First-principles data

compound  symmetry  system  functional  remark  energy of formation [eV]
Cd3ZnSSe3  Pm  neutral Zn-on-Cd antisite (site 3 of 3), 32-atom cell, from the pure elements  r2SCAN+D3(BJ)  -  -0.05
Sc$_3$GaO  Pm-3m, #221  neutral Ga-on-Sc antisite defect (Ga$_\text{Sc}$), 40-atom supercell, referenced to the pure elements  HSE06  doubtful: it includes the strain energy of another functional's geometry  1.83